DFT results

| formula | space group | system | functional | remark | top optical phonon [cm⁻¹] |
|---|---|---|---|---|---|
| cubic LiCoSc2 | #225 | using the LiRhSc2 cell parameters | SevenNet-0 (machine-learned potential) | without LO-TO splitting | 354 |